Computed values

One impact of a neutral 25 eV Kr atom on slab of Si$_{0.5}$Ge$_{0.5}$(100)-(2×1) with one Cl at each end of every surface dimer (incident along the normal, aimed at a point 0.1 Å from the highest Si atom, on a line that passes 0.64 Å from Cl 1.9 Å above the top and 0.10 Å from Si at the top, slab at 0 K) was studied in r2SCAN molecular dynamics (remark: one trajectory, not a mean), where its Kr projectile depth at deepest penetration (from the topmost host atom, positive downward) equals -0.58 angstrom, its closest approach d$_{min}$ of the incident particle to any Cl atom equals 1.90 angstrom, its closest approach d$_{min}$ of the incident particle to any Ge atom equals 2.42 angstrom, its closest approach d$_{min}$ of the incident particle to any Si atom equals 2.50 angstrom, its largest recoil energy imparted to any one silicon atom of the target equals 2.71 eV and its largest recoil energy imparted to any one germanium atom of the target equals 1.86 eV. Within ωB97M-V/SMD//B3LYP-D4 with no outer waters, the aqueous conversion of [Ge(C2H4O2)(OH)(H2O)]⁺ (distorted trigonal pyramidal, singlet, ligand bound by 1 carboxyl O, protonated at carboxyl O) to [Ge(C2H3O2)(H2O)2]⁺ (trigonal pyramidal, singlet, ligand bound by 1 carboxyl O) (balanced by liquid water; ligand, in any protonation state: acetate) (remark: not checked against measurements) is found to have a standard-state Gibbs free energy change (25 °C) of 10.6 kJ/mol. a bilayer of GaSe-type GaInSe2 (Se-In-Ga-Se from the bottom) on SnSe2 in AbC AbbA stacking (sites lettered from the bottom, anions in capitals, strained to a common lattice) was studied in rev-vdW-DF2 (remark: not checked against measurements), where its dipole potential step (upper vacuum relative to lower vacuum) equals 312.6 mV, its ω$_{shear}$ (rigid layers) equals 15.5 1/cm and its interlayer breathing mode frequency in the rigid-layer approximation equals 24.7 1/cm. Within LAK on r2SCAN geometries, an O atom (of a hydroxyl; neighbours Zn at 2.01 Å (which has 4 O), Zn at 2.07 Å (5 O), In at 2.48 Å (5 O); H at 0.978 Å; 0.98 Å from the defect) at interstitial H (charge -1; as a hydroxyl; nearest metals Zn at 2.4 Å, Zn at 2.5 Å, Zn at 2.8 Å, Zn at 2.8 Å and Zn at 2.8 Å) in amorphous In-Zn oxide (In:Zn = 1:1) (remark: such values missed their lab check; a learned potential made the glass; it may ionize in a larger cell; metals trap two of the electrons, and in HSE06 such forms are almost never as stable as charge +1) is found to have a ¹⁷O QCC (C_Q) of -5.80 MHz and an asymmetry parameter η of the electric field gradient tensor of 0.13. Within ωB97M-V//ωB97X-D3(BJ), the gas-phase insertion reaction of SiHCl with SiH$_{2}$I$_{2}$ giving SiH$_{2}$ClSiHI$_{2}$ is found to have a ΔH of reaction at 298 K of -182.4 kJ/mol, a Δ$_{r}$G(100 °C, 1 bar) of -122.4 kJ/mol, a Δ$_{r}$G(200 °C, 1 bar) of -105.4 kJ/mol, a Δ$_{r}$G(300 °C, 1 bar) of -88.4 kJ/mol and a Δ$_{r}$G(400 °C, 1 bar) of -71.5 kJ/mol. Within DFT-r2SCAN, the I$_\text{i}$ defect in IrSi in Pnma, #62 (most stable site, I takes a site of Si and pushes that atom out, I next to 6 Ir and 3 Si, host Si displaced off the lattice sites, I taken from HI with release of H2) (remark: not checked against measurements; the lowest interstitial has a host atom off its site, which may take a high barrier to reach; the small cell strains the interstitial, raising its energy) is found to have a dissolution energy neglecting zero-point vibrations of 5.92 eV and a heat of solution with zero-point correction of 5.95 eV. The reaction O-H* + V(NMe2)4 → O-V(NMe2)3* + HNMe2 (first ligand exchange) on (0001)-oriented α-Al$_{2}$O$_{3}$ with a hydroxylated surface, 15.3 bridge-bonded OH per nm² (1.37 nm² cell) was studied in ωB97M-V//r2SCAN+rVV10 (remark: r2SCAN+rVV10 missed its lab check on barriers), where its activation energy from the adsorbed state equals 1.21 eV, its E$_{TS}$ − E(separated reactants) equals 0.35 eV, its reverse barrier height with respect to the products in their adsorbed state equals 1.72 eV and its overall activation energy, largest rise from any state to a later one, with desorption included equals 1.21 eV. An O atom (bonded to 1 In and 2 Ga; 2.67 Å from the defect) at two interstitial H from a split H2 (charge 0; as one H on metal and a hydroxyl; the metals nearest to either H are In at 1.7 Å, Ga at 2.5 Å, In at 2.7 Å, In at 2.8 Å and In at 3.0 Å) in amorphous oxide of In and Ga in the atomic ratio 2:1 was studied in DFT-r2SCAN (remark: not checked against measurements; a learned potential made the glass; with the core hole its sign may differ), where its O 1s binding energy shift in the initial-state approximation, relative to the O mean in the pristine film equals -0.15 eV and its initial-state O 1s core-level binding energy shift relative to the same atom in the defect-free structure equals 0.20 eV. The band of the rock of SiH3 bonded to C (mixed with the motion of the slab's own bonds; the lower in wavenumber of 2 such; one mode per cell) at the reacting site after the step SiH4(g) → SiH3* + H* (at two bonded surface atoms (bare Si and bare C)) on otherwise H-covered 4H-SiC(11-20) (1.1 nm² cell) was studied in r2SCAN+rVV10 (remark: not checked against measurements; the product may have lower forms; less sure, as it couples to atoms that were held), where its infrared intensity I$_{⊥}$ (per cell, field perpendicular to the surface plane) equals 0.8 km/mol. Within RPBE//rev-vdW-DF2, CH$_{3}$OH(ads) → CH$_{3}$(ads) + OH(ads) on mixed-terminated (Al/Ru) RuAl(110) (remark: the path may rise further; only an estimate, as no saddle converged) is found to have an activation energy from the adsorbed reactant of 0.93 eV and a transition-state energy relative to the gas-phase reactant of 0.77 eV. The etch step (*O)SiF3 + Cl2(g) → *OCl + SiClF3(g) (Cl2 breaking the last Si-O back bond; once the site has reacted with 1 HF) on (0001) surface of α-quartz SiO$_{2}$ with 9.7 F per nm² (1.44 nm² cell) was studied in transition-state theory on HSE06-D3(BJ)//r2SCAN+rVV10 (remark: r2SCAN+rVV10 missed its lab check on barriers; a lower path may exist), where its log10 of the rate per vacant site in s⁻¹ for barrier crossing from the gas phase, 1 Torr and 25 °C equals -46.7, its log10 of the rate per vacant site in s⁻¹ for barrier crossing from the gas phase, 1 Torr and 250 °C equals -25.8, its log10 of the rate per vacant site in s⁻¹ for barrier crossing from the gas phase, 1 Torr and 600 °C equals -14.5, its log10 of the rate constant (s⁻¹) from the adsorbed state at 25 °C equals -40.4 and its log10 of the rate constant (s⁻¹) from the adsorbed state at 250 °C equals -18.2. Within DD-PBE0 on HSE06 geometries, W on Hf's site next to a vacancy of O in monoclinic HfO2 in P21/c (charge +2, spin 1, on the O site with 3 Hf at a mean 2.08 Å, about C1 symmetry, nucleus: O with 1 W at 2.17 Å and 3 Hf at 2.17 to 2.23 Å, 2.17 Å from the atom with the most spin) is found to have a Fermi contact hyperfine coupling a$_{iso}$ of ¹⁷O of -4.22 MHz, an anisotropic ¹⁷O hyperfine coupling constant b (A∥ = a + 2b) of -2.02 MHz, a quadrupolar coupling constant χ of oxygen-17 of -1.23 MHz and a net spin within the atom's Voronoi cell of 0.049 electrons. Within r2SCAN on r2SCAN+rVV10 geometries, a surface Ir atom (bonded to H and 9 Ir; 0.1 Å above the adsorbate-free surface's top heavy atom) beside the adsorbed product of the step OH* → O* + H* (earlier: OH is adsorbed alone) on clean Ir(111) (coverage 0.98 per nm²) (remark: the product may have lower forms) is found to have an initial-state Bader charge of Ir (no core hole) of -0.03 e and a q$_{Bader}$(Ir) with the core hole (hole charge included) of -0.22 e. Within r2SCAN on HSE06 geometries, the (Fe$_\text{Ga}$ + C$_\text{O}$) complex in beta-Ga$_{2}$O$_{3}$ (charge +1, spin 2, on the Ga site with 6 O at a mean 2.00 Å and the O site with 3 Ga at a mean 1.87 Å, about Cs symmetry, nucleus: Ga with 6 O at 1.93 to 2.08 Å, 3.08 Å from the atom with the most spin, mean of 2 alike) (remark: may be spin-contaminated; the isotropic part lacks core polarization; in a test radical the isotropic part was over 25% off the all-electron value) is found to have a gallium-69 contact hyperfine constant of 6.83 MHz and a ⁶⁹Ga anisotropic hyperfine parameter b (A∥ = a + 2b) of 0.82 MHz. The band of the N-H stretch of NH bonded to C and Ru (one mode per cell) at the reacting site after the step aniline → NHPh* + H* (aniline dissociates at a bond to H) on clean Ru(0001) (1.0 nm² cell) was studied in rev-vdW-DF2 (remark: not checked against measurements; the product may have lower forms), where its infrared intensity I$_{⊥}$ (per cell, field perpendicular to the surface plane) equals 0.4 km/mol. The B$_\text{i}$ defect in zinc-blende GaP was studied in DD-RSH-CAM, where its shortest B–P bond length, q = +3 equals 1.93 angstrom, its shortest B–P bond length, q = +1 equals 1.86 angstrom and its shortest B–P bond length, q = -1 equals 1.90 angstrom. atomic nitrogen on the stepped (211) surface of rhodium (1.4 N atoms/nm², most stable site) was studied in r2SCAN+rVV10 on rescaled rev-vdW-DF2 geometries (remark: the same calculation in rev-vdW-DF2 missed its lab check on pure metals; the slab may have a lower magnetic state), where its nitrogen adsorption energy ΔE$_{ads}$ referenced to NH$_{3}$(g) − 3/2 H$_{2}$(g) (negative values are exothermic) equals 0.13 eV. Within r2SCAN+rVV10, the band of the bend of GeH bonded to three Si (2 modes per cell) at the reacting site after the step H2O(g) → OH* + H* (at neighbouring atoms of two dimers in one row (bare Ge and bare Ge)) on clean 2×1-reconstructed Si(001) surface (2.4 nm² cell) (remark: the product may have lower forms) is found to have a minimum harmonic wavenumber among the band's modes of 547 1/cm and a max. harmonic freq. in the band of 563 1/cm. Within DFT-PBEsol, zinc blende AlN with B on 8.33% of the cation sites and Y on 8.33% of the cation sites (stress-free, one quasi-random Al40B4Y4N48 cell) (remark: the same calculation in HSE06 missed its lab check) is found to have a computed band-gap energy (counting any defect levels) of 2.64 eV. Within DFT-PBEsol, diffusion of the pair of substitutional Al and a vacancy on Ta sites along the (11-22) twin boundary in WC-type TaN (remark: not checked against measurements) is found to have a migration barrier E$_{m}$, [1$\bar{1}$00] direction of 2.65 eV and a migration barrier E$_{m}$, [11$\bar{2}$$\bar{3}$] direction of 2.26 eV. Cleavage on the (0001) plane of HfS2 in P-3m1 (1T polytype, cut between atomic planes 3.00 Å apart, with S outermost on both sides) was studied in r2SCAN+rVV10 (remark: not checked against measurements), where its relaxed cleavage energy (sum over both faces, 1×1 cell) equals 0.314 J/m2, its unrelaxed cleavage energy (total for both faces) equals 0.314 J/m2, its critical cleavage stress σ$_{c}$ for rigid separation equals 1.52 GPa and its critical opening δ$_{c}$ at peak cohesive stress equals 0.6 angstrom. Within ωB97M-V//r2SCAN+rVV10, the ligand transfer O* + SOF2 → O-SOF* + F*, which hands F to a top In atom (originally bonded to 5 O) on bare bixbyite In$_{2}$O$_{3}$(111) surface (1.78 nm² cell) (remark: not checked against measurements) is found to have a reaction energy relative to the separated reactants of -0.95 eV. Within DFT-r2SCAN, diffusion of the interstitial C along the coincidence interface of tetragonal WSi2(110) with Ta-terminated WC-type TaN(0001) (matched at 4:9 surface cells, rotated by 0.2°, TaN strained by 3.1% and 2.3%) (remark: this method missed its lab check; an idealized interface) is found to have a defect formation energy at the boundary minus that of the same defect in bulk WSi$_{2}$ of -4.47 eV. An O atom (bonded to 4 In; 3.25 Å from the defect) at interstitial H (charge -1; as H on metal; nearest metals In at 1.7 Å, In at 1.8 Å, In at 2.7 Å, Zn at 3.4 Å and Zn at 3.6 Å) in amorphous In-Zn oxide (In:Zn = 5:1) was studied in HSE06 on r2SCAN geometries (remark: such values missed their lab check; a learned potential made the glass; usually not the lowest form at this charge), where its ¹⁷O QCC (C_Q) equals -1.69 MHz.